Computed values

Q: What does r2SCAN give for Cu2ZnSnS4 [I-42m] (remark: signs depend on the cell's orientation)?
A: The piezoelectric stress coefficient e14 is 0.21 C/m² and the piezoelectric stress coefficient e36 is 0.10 C/m².

Task: estimate the r2SCAN result for Rh2MoO6 [P42/mnm].
Answer: formation enthalpy -1.43 eV per atom

Task: estimate the HSE06+SOC result for conduction electrons in Ba3Y4O9 [R32].
Answer: maximum power factor per unit relaxation time (PF/τ) for Seebeck magnitudes ≥ 100 μV/K at 300 K 3.6 ×10¹⁰ W/(m K² s)

Q: What does r2SCAN give for Ag5(PO4)Te [P4/nmm]?
A: The mean energy of the longitudinal polar phonons is 24 meV.

Task: estimate the r2SCAN result for PrZn2Al2 [I4/mmm].
Answer: unscreened plasma frequency 4.9 eV, square root of the mean-square Fermi velocity 0.79 ×10⁶ m/s, N(EF) for both spins 0.28 per eV per atom, dimensionless electron–phonon coupling (EPC) strength λ 0.27, λtr 0.28 and phonon energy at which the cumulative transport electron-phonon coupling reaches half its total 15 meV

Task: estimate the r2SCAN+rVV10 result for CsSmMnSe3 [Cmcm].
Answer: per-axis rms displacement of Cs atoms from equilibrium at 298 K 0.157 Å, per-axis rms displacement of Sm atoms from equilibrium at 298 K 0.107 Å, per-axis rms displacement of Mn atoms from equilibrium at 298 K 0.115 Å and per-axis rms displacement of Se atoms from equilibrium at 298 K 0.111 Å

Task: estimate the r2SCAN result for tungsten digermanide [I4/mmm].
Answer: mean on-site force constant Φii of W 226 N/m and mean on-site force constant Φii of Ge 167 N/m

Task: estimate the HSE06+SOC result for holes in Cs2PtH4 [P42/mnm] (remark: The holes are so heavy that they may hop rather than move in bands, which the calculation assumes).
Answer: S (300 K, doping 1e+18 cm⁻³) 782 uV/K, S (300 K, doping 1e+19 cm⁻³) 583 uV/K, S (300 K, doping 1e+20 cm⁻³) 385 uV/K and S (300 K, doping 1e+21 cm⁻³) 189 uV/K

Q: What does r2SCAN give for MgSiO3 [Pbcn] (at 600 K)?
A: The third-order force as a percentage of the second-order force for classical thermal displacements is 19, the four-phonon share of heat-carrying phonon scattering in per cent is 15 and the percentage of κ_lat carried by phonon coherences is 36.

Q: What does r2SCAN give for PdTaF6 [I4/mmm] (remark: has imaginary modes; without LO-TO splitting)?
A: The highest phonon wavenumber at q = 0 (without LO–TO splitting) is 695 1/cm.

Task: estimate the r2SCAN+SOC result for electrons in RbLi(BH4)2 [Cmc21].
Answer: S (300 K, doping 1e+18 cm⁻³) -444 uV/K, S (300 K, doping 1e+19 cm⁻³) -250 uV/K and S (300 K, doping 1e+20 cm⁻³) -89 uV/K

Q: What does r2SCAN give for InAsO4 [Pnma] (remark: without LO-TO splitting)?
A: The highest phonon wavenumber at q = 0 (without LO–TO splitting) is 911 1/cm.

Q: What does r2SCAN+SOC give for electrons in Ag2PdCl4 [Cmce] (remark: The undoped crystal's own electrons and holes change the coefficient by 10 μV/K or more up to 10¹⁹ per cm³ at 900 K, and the second set's often at heavier doping and lower temperature too. Those values, of which some even have their sign reversed, hang on the gap, and on giving electrons and holes the same relaxation time. r2SCAN usually makes a gap too narrow. HSE06 gives these bands a gap of 2.32 eV)?
A: The S (900 K, doping 1e+18 cm⁻³) is 299 uV/K, the S (900 K, doping 1e+19 cm⁻³) is -529 uV/K, the S (900 K, doping 1e+20 cm⁻³) is -387 uV/K and the S (900 K, doping 1e+21 cm⁻³) is -186 uV/K.

Task: estimate the r2SCAN result for VSiAs [P4/nmm].
Answer: phonon energy at which the cumulative resistivity at 77 K reaches 50% of its total 17 meV

Task: estimate the r2SCAN+rVV10 result for CuIn5Se8 [P-42m].
Answer: maximum phonon wavenumber 239 1/cm, highest zone-center longitudinal optical phonon frequency 236 1/cm, mean phonon frequency 134 1/cm, first-moment Debye temperature 258 K, maximum phonon gap 18 1/cm and E_ZPE 25.0 meV atom⁻¹

Q: What does r2SCAN give for CMTC [I-4]?
A: The per-axis rms displacement of Hg atoms from equilibrium at 0 K is 0.048 Å, the per-axis rms displacement of Cd atoms from equilibrium at 0 K is 0.054 Å, the per-axis rms displacement of C atoms from equilibrium at 0 K is 0.075 Å, the per-axis rms displacement of N atoms from equilibrium at 0 K is 0.091 Å and the per-axis rms displacement of S atoms from equilibrium at 0 K is 0.069 Å.

Task: estimate the r2SCAN result for Ba2TiSnO6 [Fm-3m] (at T = 300 K).
Answer: third-order force as a percentage of the second-order force for classical thermal displacements 14, four-phonon share of heat-carrying phonon scattering in per cent 5 and percentage of κ_lat carried by phonon coherences 6

Task: estimate the r2SCAN result for alpha-tellurium dioxide [P41212].
Answer: powder SHG coefficient 0.00 pm/V and max. d_SHG (all polarizations parallel) 0.00 pm/V

Task: estimate the r2SCAN result for Na5UO6 [C2/m].
Answer: mean phonon frequency 270 1/cm, first-moment Debye temperature 518 K, maximum phonon gap 20 1/cm, E_ZPE 50.3 meV atom⁻¹ and specific heat cv at 298 K 0.569 kJ/(kg K)

When La2CuO4 (Cmce) is measured, the linear thermal expansion coefficient is 13.8 10⁻⁶/K (293 to 1273 K, mean value).
Task: estimate the r2SCAN result for T′-La2CuO4 [I4/mmm].
Answer: thermal expansion coefficient along the a axis at 300 K 10.2 10⁻⁶/K, coefficient of linear thermal expansion (CLTE) parallel to b at 300 K 10.2 10⁻⁶/K and axial thermal expansivity αc at 300 K 13.6 10⁻⁶/K

Task: estimate the r2SCAN result for SrIr2B2 [Fddd].
Answer: per-axis rms displacement of Sr atoms from equilibrium at 298 K 0.082 Å, per-axis rms displacement of Ir atoms from equilibrium at 298 K 0.058 Å and per-axis rms displacement of B atoms from equilibrium at 298 K 0.077 Å

Q: What does HSE06 give for CrVO4-type vanadium(III) phosphate?
A: The optical dielectric constant is 3.46, the n is 1.86, the double refraction is 0.142, the below-bandgap Fresnel reflectance is 0.091 and the electronic dipole polarizability is 6.95 Å³ per formula unit.

Task: estimate the r2SCAN result for BaGa2O3S [Imm2].
Answer: maximum phonon wavenumber 810 1/cm, highest zone-center longitudinal optical phonon frequency 810 1/cm, mean phonon frequency 297 1/cm, first-moment Debye temperature 571 K, maximum phonon gap 96 1/cm and E_ZPE 55.3 meV atom⁻¹

In the lab, TlCuSe (P4/nmm) shows a formation enthalpy of -80.5 kJ/mol, or -0.278 eV/atom (298 K, EMF).
Task: estimate the r2SCAN+rVV10 result for TlCuSe [P4/nmm].
Answer: formation enthalpy -0.29 eV per atom